Simulation summary

ScHf$_{2}$Fe$_{9}$ [R-3m, No. 166], (0001) biaxial strain, ε = +3%
functional: r²SCAN
computed VBM–CBM gap: 0.0 eV

NaHgSe [C2/m, No. 12], uniaxial ε_[001] = +2%, ε$_{⊥}$ = 0
functional: MACE-MPA-0 (machine-learned potential)
strain energy: 0.663 meV atom⁻¹
stress along the uniaxial loading direction (positive for tension): 0.314 GPa

TiNbZn4 [F-43m]
functional: PBEsol
density of states N(E) averaged over approximately E$_{F}$ ± 0.2 eV: 1.109 states/eV per atom

CoNi$_{7}$Si$_{2}$Ge$_{2}$ [Pm, No. 6]
functional: r²SCAN
shortest Ge–X distance (X in the first shell): 2.328 Å
longest Ge bond length in the first coordination shell: 2.773 Å

Na2MgC2O6 [R-3]
functional: LDA
remark: doubtful: it includes the strain energy of another functional's geometry
formation energy: -2.2 eV/atom

Ag$_{2}$SnGeSi$_{2}$P$_{6}$ [P1, No. 1], P1 site ordering, fraction of unlike pairs = 50%
functional: r²SCAN
density of states N(E) averaged over approximately E$_{F}$ ± 0.4 eV: 0.091 states/eV per atom
energy relative to the P1 ordering with 71% unlike pairs: -1.535 meV atom⁻¹

Y4CuZn [P4/mmm]
functional: vdW-DF-C09
formation energy: -0.2 eV/atom

Cu$_{3}$Se$_{2}$ [R32, No. 155], at 12 gigapascals
functional: PBEsol
computed VBM–CBM gap: 0.0 eV